Calculated properties

Task: estimate the ωB97M-V/SMD//B3LYP-D4 with no outer waters and a literature proton hydration energy result for the ionization of [Ag(OH)(H2O)] in water to its conjugate base [Ag(OH)2]⁻ and H⁺ (remark: this method missed its lab check; the method's mean absolute error on like measurements is 4.1 log units).
Answer: acidity constant pK_a at 25 °C 11.5 and Δ_rG° at 25 °C 65.5 kJ/mol

Q: What does r2SCAN-D4/SMD//B3LYP-D4 with no outer waters and a literature proton hydration energy give for the loss of H⁺ and H2O from [Cu(C2H7NO)(H2O)2]⁺ to give [Cu(C2H7NO)(OH)] in water (ligand, in any protonation state: ethanolamine) (remark: the same calculation in ωB97M-V/SMD missed its lab check; the method's mean absolute error on like measurements is 4.0 log units)?
A: The acidity constant pK_a at 25 °C is 6.1.

Task: estimate the ωB97M-V/SMD//B3LYP-D4 with 12 explicit outer waters result for the aqueous equilibrium [VO2Cl(OH)]⁻ ⇌ [VO3Cl]²⁻ + H⁺ (remark: this method missed its lab check; the method's mean absolute error on like measurements is 1.6 log units).
Answer: acidity constant pK_a at 25 °C 7.1 and Δ_rG° at 25 °C 40.4 kJ/mol

Task: estimate the ωB97M-V/SMD//B3LYP-D4 with 12 explicit outer waters result for the aqueous equilibrium [Pd(C3H4N2)(H2O)3]²⁺ ⇌ [Pd(C3H4N2)(OH)(H2O)2]⁺ + H⁺ (ligand, in any protonation state: imidazole) (remark: this method missed its lab check; the method's mean absolute error on like measurements is 1.6 log units; a structure keeps a stray imaginary mode).
Answer: acidity constant pK_a at 25 °C 4.6 and Δ_rG° at 25 °C 26.4 kJ/mol

Q: What does ωB97M-V/SMD//B3LYP-D4 with 12 explicit outer waters plus a DLPNO-CCSD(T) correction found without them give for the ionization of [SbF(OH)2(H2O)] in water to its conjugate base [SbF(OH)3]⁻ and H⁺ (remark: the same calculation in ωB97M-V/SMD missed its lab check; the method's mean absolute error on like measurements is 1.9 log units)?
A: The acidity constant pK_a at 25 °C is 7.7.

Q: What does ωB97M-V/C-PCM//B3LYP-D4 with no outer waters and a literature proton hydration energy give for the aqueous equilibrium [VO3(OH)]²⁻ ⇌ [VO4]³⁻ + H⁺ (remark: the same calculation in ωB97M-V/SMD missed its lab check)?
A: The acidity constant pK_a at 25 °C is 34.3.

Q: What does ωB97M-V/SMD//B3LYP-D4 with 12 explicit outer waters give for the ionization of [SnCl(OH)3(H2O)2] in water to its conjugate base [SnCl(OH)4(H2O)]⁻ and H⁺ (remark: this method missed its lab check; the method's mean absolute error on like measurements is 1.6 log units)?
A: The acidity constant pK_a at 25 °C is 5.7 and the Δ_rG° at 25 °C is 32.5 kJ/mol.

Task: estimate the r2SCAN-D4/SMD//B3LYP-D4 with no outer waters and a literature proton hydration energy result for the solution-phase equilibrium [BF2(OH)2]⁻ ⇄ [BOF2(OH)]²⁻ + H⁺ (solvent: water) (remark: the same calculation in ωB97M-V/SMD missed its lab check; the method's mean absolute error on like measurements is 4.0 log units).
Answer: acidity constant pK_a at 25 °C 29.2

Q: What does r2SCAN-D4/SMD//B3LYP-D4 with 12 explicit outer waters give for the acid dissociation [SbF2(OH)(H2O)2] ⇌ [SbF2(OH)2]⁻ + H2O + H⁺ in aqueous solution (remark: the same calculation in ωB97M-V/SMD missed its lab check; the method's mean absolute error on like measurements is 2.6 log units; a structure keeps a stray imaginary mode)?
A: The acidity constant pK_a at 25 °C is 2.6.

Task: estimate the PBE0-D3(BJ)/SMD//B3LYP-D4 with no outer waters and a literature proton hydration energy result for the aqueous deprotonation reaction [VOF(OH)(H2O)3]⁺ → [VOF(OH)2] + H⁺ + 2 H2O (remark: the same calculation in ωB97M-V/SMD missed its lab check; the method's mean absolute error on like measurements is 4.1 log units).
Answer: acidity constant pK_a at 25 °C -9.8

Task: estimate the r2SCAN-D4/SMD//B3LYP-D4 with 12 explicit outer waters result for the solution-phase equilibrium [SeO2(OH)]⁻ ⇄ [SeO3]²⁻ + H⁺ (solvent: water) (remark: the same calculation in ωB97M-V/SMD missed its lab check; the method's mean absolute error on like measurements is 2.6 log units).
Answer: acidity constant pK_a at 25 °C 6.9

Q: What does r2SCAN-D4/SMD//B3LYP-D4 with 12 explicit outer waters give for the aqueous-phase H⁺ dissociation step from C5H8NO4⁻ to C5H7NO4²⁻ (ligand, in any protonation state: L-glutamate) (remark: the method's mean absolute error on like measurements is 2.0 log units)?
A: The acidity constant pK_a at 25 °C is 9.3.